With HSE03, we obtain for Sr2CaRu3O9 (space group P4/mmm) a computed bandgap energy of 0.00 eV.